Simulation summary

The reaction O-H* + Si3H8 → O-SiH2(SiH3)* + SiH4 (first ligand exchange) on monoclinic HfO2(-111) hydroxylated to 2.3 terminal OH/nm² and 2.3 bridging OH/nm² (computational cell spanning 1.31 nm^2) was studied in RPBE//r2SCAN+rVV10 (remark: not checked against measurements), where its adsorption energy before reaction (negative if bound) equals 0.30 eV, its reaction energy (from the separated reactants to the separated products) equals -0.42 eV, its reaction energy (from the separated reactants to the adsorbed products, before desorption) equals -0.25 eV and its desorption energy of the gaseous product equals -0.16 eV.

aqueous-phase hydrolysis of the Si–C linkage in Si(OSiH3)(OH)2-CH3, a cluster mimicking a low-dielectric-constant organosilicate, with the assistance of NH3 (associative pathway, 3 additional explicit waters, etchant concentration 1 mol/L) was studied in PBE0-D3(BJ)/SMD//B3LYP-D4 (remark: this method missed its lab check), where its Gibbs energy of the reactant complex relative to the separated reactants (25 °C) equals 11.2 kJ/mol, its Gibbs energy of the first transition state relative to the separated reactants (Si-O forms and H transfer, 25 °C) equals 61.6 kJ/mol, its Gibbs energy of the intermediate relative to the separated reactants (adduct, 25 °C) equals 61.1 kJ/mol, its Gibbs energy of the second transition state relative to the separated reactants (Si-C breaks and H transfer, 25 °C) equals 148.9 kJ/mol and its Gibbs energy of the product complex relative to the separated reactants (25 °C) equals -73.6 kJ/mol.

A Zn atom (bonded to 4 O; 2.75 Å from the defect) at an O vacancy (charge +2; the missing O was bonded to 1 In and 3 Zn; nearest metals Zn at 2.3 Å, In at 2.4 Å, Zn at 2.8 Å, Zn at 2.9 Å and Zn at 3.0 Å) in a-InZnO (In:Zn = 1:2) was studied in r²SCAN (remark: not checked against measurements; a learned potential made the glass; without the cell's charged background, about 0.2 eV higher per unit of positive charge; with the core hole its sign may differ), where its initial-state Zn 1s binding-energy shift (relative to its element's mean in the defect-free film) equals 0.53 eV and its initial-state Zn 1s binding-energy shift (relative to the same atom without the defect) equals 0.37 eV.

Hf/N-terminated HfN(100) with adsorbed CH3C(CH2)CH3 was studied in rev-vdW-DF2, where its shortest bond from adsorbate C to surface Hf equals 2.29 Å and its longest C-C bond length within the adsorbate equals 1.56 Å.

Within r2SCAN+rVV10, EtSH adsorbed on hydroxylated α-Al2O3(0001), with 5.1 terminal OH and 5.1 bridging OH per nm² (coverage 0.73 per nm², intact) is found to have a deformation energy of the surface of 0.26 eV, a deformation energy of the adsorbate of 0.01 eV, an interaction energy of the deformed adsorbate and surface of -0.96 eV and a nonlocal dispersion term of the adsorption energy of -0.31 eV.

polar Pca2₁ ZrO2 containing Be on 3.12% of cation sites together with compensating O-site vacancies on 1.56% of O sites (uniform cation-plane-crossing switching path through Pbcm (oxygen crosses), (111) film, ε_biax = +2%, one quasirandom Zr31BeO63 cell) was studied in HSE06 on r2SCAN+rVV10 geometries (remark: not checked against measurements), where its switching barrier equals 202.7 meV per formula unit.

Within PBEsol on HSE06 geometries, the Mg(Ga)–Mg(Ga) center in wurtzite gallium nitride (P6_3mc) (charge -1, spin 1/2, about Cs symmetry, nucleus: Mg with 4 N at 2.00 to 2.14 Å, part of the defect, 2.14 Å from the atom with the most spin) is found to have a quadrupole coupling eQVzz/h of ²⁵Mg of 9.65 MHz and a net spin on the atom (in its Voronoi cell) of 0.011 electrons.

An O atom (bonded to 2 Ga and 1 Zn at 1.81 to 2.00 Å) (the lower in coupling of 2 such) in a-GaZnO (Ga:Zn = 5:1) (undefected host, quenched structure no. 8) was studied in HSE06 on r2SCAN geometries (remark: such values missed their lab check; a learned potential made the glass), where its quadrupole coupling C_Q of ¹⁷O equals -2.95 MHz.

The Tc(Al) defect in wurtzite aluminum nitride (P6_3mc) (charge -2, spin 2, about Cs symmetry, nucleus: Al with 4 N at 1.82 to 1.91 Å, 3.01 Å from the atom with the most spin, mean of 2 alike) was studied in r2SCAN on HSE06 geometries (remark: the isotropic part lacks core polarization), where its isotropic ²⁷Al hyperfine coupling a equals 3.54 MHz and its axial ²⁷Al hyperfine coupling b (A∥ = a + 2b) equals 0.45 MHz.

Within LAK on r2SCAN geometries, AlN (space group P6_3mc) doped with 6.7×10²⁰ cm⁻³ of Se replacing 1.39% of the N atoms (neutral dopant superlattice, lattice fixed at the undoped r2SCAN value, Cs site, without SOC) (remark: not checked against measurements) is found to have a band velocity relative to the undoped band's (corrected for the array's band folding, conduction band, at the level that one electron per dopant would reach) of 0.90, a spectral weight kept by the unfolded band (conduction band, at the level that one electron per dopant would reach) of 78 %, a share of the band on Se (conduction band, at the level that one electron per dopant would reach) of 1.0 % and a share of the band on the replaced atom before doping (conduction band, at the level that one electron per dopant would reach) of 0.7 %.

Within PBEsol, Cl diffusion along the coincidence interface of Rh(111) with TiN(001) (periodic interface cell with 16:11 surface cells, 4.3° between the lattices, TiN strain 2.4% × -0.8%) (remark: the same calculation in r2SCAN missed its lab check; an idealized interface) is found to have a segregation energy from its most stable site in bulk Rh (negative if bound) of -1.72 eV.

the aqueous cleavage of the Hf-O bond of Hf(OH)3-OTi(OH)3 (a cluster model of doped or mixed HfO2) by acid hydrolysis with H3O⁺ (3 further explicit waters, etchant at 1 mol/L, hydrolysis) was studied in ωB97M-V/SMD//B3LYP-D4 (remark: this method missed its lab check; includes the metal's uptake of water; the metal may hold too few waters; forms with a further bridge, which can be much lower, were left out), where its Gibbs energy of the transition state relative to the separated reactants (Hf-O breaks, 25 °C) equals -12.1 kJ/mol.

Within r²SCAN, an O atom (neighbours Ga at 1.87 Å (which has 5 O), Ga at 1.91 Å (3 O), Zn at 1.98 Å (4 O); 2.33 Å from the defect) at an O vacancy holding one H (charge 0; as H on metal; the missing O was bonded to 2 Ga and 2 Zn; nearest metals Ga at 1.7 Å, Ga at 1.9 Å, Zn at 2.2 Å, Zn at 2.4 Å and Zn at 3.5 Å) in a-GaZnO (Ga:Zn = 1:1) (remark: a learned potential made the glass; this form is never the stable one in HSE06) is found to have a net s spin on the atom (in its PAW sphere) of 0.005 electrons and a net p spin on the atom (in its PAW sphere) of 0.052 electrons.

aqueous [Ag(C3H3O4)(H2O)2] (distorted T-shaped, singlet, ligand bound by 1 carboxyl O, protonated at carboxyl O; ligand, in any protonation state: malonate) was studied in ωB97M-V/SMD//B3LYP-D4 with no outer waters, where its Wiberg bond order from Ag to the ligand's carboxyl O equals 0.20, its lowest Wiberg bond order from Ag to water equals 0.07 and its highest Wiberg bond order from Ag to water equals 0.14.

A C atom (bonded to 2 H, N and C; C-N 1.46 Å, C-C 1.53 Å; one of 2 alike) of intact adsorbed Hf(NEt2)4 on bare Mo(110) slab (at a coverage of 0.65/nm²) was studied in PBEsol ΔSCF on r2SCAN+rVV10 geometries (remark: not checked against measurements; the hole is probably overscreened in this small cell; a charge-transfer final state, so the main line may lie higher), where its core-level C 1s binding-energy shift (relative to C bonded to 2 H, N and C in gaseous Hf(NEt2)4, a mean over 8 such atoms, after adding the adsorbate-free surface's work function) equals 0.19 eV.

A Ti atom (in Cl3Ti; bonded to 3 Cl, and to 3 O of the surface) of the adsorbed product of the step O-H* + TiCl4 → O-TiCl3* + HCl on hydroxylated β-Ga2O3(010), with 5.8 terminal OH and 5.8 bridging OH per nm² (coverage 0.73 per nm²) was studied in PBEsol ΔSCF on r2SCAN+rVV10 geometries (remark: not checked against measurements; the product may have lower forms; less sure, as electrons probably drifted into a level that the hole pulls down; less sure for a transition metal in a compound), where its core-level Ti 2p3/2 binding-energy shift (relative to Ti bonded to 4 Cl in gaseous TiCl4) equals -1.68 eV.